{"compound": "hexagonal PtSb(10-11) on top of hexagonal YCuO2(10-10)", "method": "r2SCAN+rVV10", "remark": "this method failed a lab check: work of separation", "work of separation W_sep [J m⁻²]": 0.970}
{"compound": "P2/c MgWO4(110) on Pca21 HfO2(110)", "method": "r2SCAN+rVV10", "work of separation W_sep [J m⁻²]": 3.02, "minimum interfacial distance [angstrom]": 1.97, "interface dipole potential step ΔV [eV]": 0.682}
{"compound": "cubic GaN(110) on top of tetragonal InGaSb2(100) [zincblende (110)]", "method": "r2SCAN+rVV10", "work of separation W_sep [J m⁻²]": 1.04, "minimum interfacial distance [angstrom]": 2.25, "interface dipole potential step ΔV [eV]": 0.135}
{"compound": "trigonal Rb2PtC2(10-10) on top of trigonal HfS2(0001)", "method": "r2SCAN+rVV10", "work of separation W_sep [J m⁻²]": 0.465, "minimum interfacial distance [angstrom]": 3.17, "interface dipole potential step ΔV [eV]": -3.39}
{"compound": "trigonal TiSe2(0001) on top of hexagonal YSi2(10-11)", "method": "r2SCAN+rVV10", "work of separation W_sep [J m⁻²]": 0.665, "minimum interfacial distance [angstrom]": 2.51, "contact potential difference V_CPD [eV]": 1.38}
{"compound": "P-Ti3AlC(100) on top of hexagonal close-packed Os(10-10)", "method": "r2SCAN+rVV10", "work of separation W_sep [J m⁻²]": 5.47, "minimum interfacial distance [angstrom]": 2.00, "contact potential difference V_CPD [eV]": -0.810}
{"compound": "hexagonal Nb2GaC(0001) on top of cubic InSb(111)A", "method": "r2SCAN+rVV10", "remark": "this method failed a lab check: work of separation", "work of separation W_sep [J m⁻²]": 3.10}
{"compound": "orthorhombic BaI2(100) on top of cubic BaO(100)", "method": "r2SCAN+rVV10", "work of separation W_sep [J m⁻²]": 0.175, "minimum interfacial distance [angstrom]": 3.36, "interface dipole potential step ΔV [eV]": 0.359}
{"compound": "tetragonal YB4(100) on top of face-centered cubic Au(100)", "method": "r2SCAN+rVV10", "work of separation W_sep [J m⁻²]": 2.88, "minimum interfacial distance [angstrom]": 2.08, "contact potential difference V_CPD [eV]": -1.39}
{"compound": "cubic GaAs(110) on top of tetragonal AlGaAs2(100) [zincblende (110)]", "method": "r2SCAN+rVV10", "work of separation W_sep [J m⁻²]": 1.86, "minimum interfacial distance [angstrom]": 2.45, "interface dipole potential step ΔV [eV]": 0.0539}
{"compound": "hexagonal NaO(10-10) on top of cubic NaF(100)", "method": "r2SCAN+rVV10", "work of separation W_sep [J m⁻²]": 0.527, "minimum interfacial distance [angstrom]": 2.27, "interface dipole potential step ΔV [eV]": 0.416}
{"compound": "hexagonal K3Bi(0001) on top of vacancy-ordered double perovskite Cs2ZrCl6(111), coincidence cell 2", "method": "r2SCAN+rVV10", "work of separation W_sep [J m⁻²]": 0.271, "minimum interfacial distance [angstrom]": 3.01, "interface dipole potential step ΔV [eV]": -0.790}
{"compound": "body-centered cubic Na(110) on top of hexagonal Zr(0001), coincidence cell 3", "method": "r2SCAN+rVV10", "work of separation W_sep [J m⁻²]": 1.22, "minimum interfacial distance [angstrom]": 3.23, "contact potential difference V_CPD [eV]": -1.48}
{"compound": "orthorhombic OsP2(010) on top of hexagonal MoTe2(0001)", "method": "r2SCAN+rVV10", "work of separation W_sep [J m⁻²]": 0.616, "minimum interfacial distance [angstrom]": 2.94, "interface dipole potential step ΔV [eV]": 0.865}
{"compound": "cubic ScAs(100) on top of tetragonal Zr2Ni(110)", "method": "r2SCAN+rVV10", "work of separation W_sep [J m⁻²]": 2.35, "minimum interfacial distance [angstrom]": 2.73, "contact potential difference V_CPD [eV]": 0.874}
{"compound": "I4/mmm In(101) on I4/mcm CuAl2(110)", "method": "r2SCAN+rVV10", "work of separation W_sep [J m⁻²]": 1.40, "minimum interfacial distance [angstrom]": 2.69, "contact potential difference V_CPD [eV]": -0.500}
{"compound": "fcc Cu(111) on top of tetragonal ZnCN2(110)", "method": "r2SCAN+rVV10", "remark": "this method failed a lab check: work of separation", "work of separation W_sep [J m⁻²]": 0.868}
{"compound": "Pm-3n V3Sb(110) on Fm-3m Cu(110), fit 3", "method": "r2SCAN+rVV10", "work of separation W_sep [J m⁻²]": 4.21, "minimum interfacial distance [angstrom]": 2.30, "contact potential difference V_CPD [eV]": -0.694}
{"compound": "face-centered cubic Al(110) on top of orthorhombic Sr2PdO3(001)", "method": "r2SCAN+rVV10", "remark": "this method failed a lab check: work of separation", "work of separation W_sep [J m⁻²]": 1.74}
{"compound": "monoclinic La2SiO5(10-1) on top of pyrochlore Gd2Ti2O7(110)", "method": "r2SCAN+rVV10", "work of separation W_sep [J m⁻²]": 1.20, "minimum interfacial distance [angstrom]": 1.94, "interface dipole potential step ΔV [eV]": -0.330}
{"compound": "body-centered cubic Li(100) on top of Cu3Au-type HfIr3(100)", "method": "r2SCAN+rVV10", "work of separation W_sep [J m⁻²]": 3.37, "minimum interfacial distance [angstrom]": 2.56, "contact potential difference V_CPD [eV]": -2.19}
{"compound": "CuAu-type NbIr(110) on top of tetragonal Mo2B(001)", "method": "r2SCAN+rVV10", "work of separation W_sep [J m⁻²]": 6.32, "minimum interfacial distance [angstrom]": 2.65, "contact potential difference V_CPD [eV]": -0.442}
{"compound": "trigonal SrMg2As2(10-11) on top of tetragonal CuInS2(103)", "method": "r2SCAN+rVV10", "work of separation W_sep [J m⁻²]": 0.893, "minimum interfacial distance [angstrom]": 2.39, "interface dipole potential step ΔV [eV]": -2.39}
{"compound": "P63/mmc Hf(0001) on Fm-3m Cs2GeF6(111)", "method": "r2SCAN+rVV10", "remark": "this method failed a lab check: work of separation", "work of separation W_sep [J m⁻²]": 1.64}